First-principles data

Formula; Space group; Functional; ρ × λ (worst axis) [×10⁻¹⁶ Ω m²]
La4NiAg; P21/m; r2SCAN; 35.3
PtCu; P-6m2; r2SCAN; 13.9
YSc2RhIn3Ge2; Amm2; r2SCAN; 35.8
HfZrGe; I4/mmm; r2SCAN; 18.9
YScS2; R3m; r2SCAN; 81.9
Ti2Fe2Co2InGa; P-4m2; r2SCAN; 47.5
MgZr6Bi2; P-62m; r2SCAN; 44.1
Ba2MgAu3Ga4; P-4m2; r2SCAN; 27.1
Sr2PtBr; P21/m; r²SCAN+rVV10; 103
ZrTi3C2Sb2; P3m1; r2SCAN; 20.9
BaCaLa2Co; P4/mmm; r2SCAN; 36.0
WMn2; P63/mmc; r2SCAN; 25.5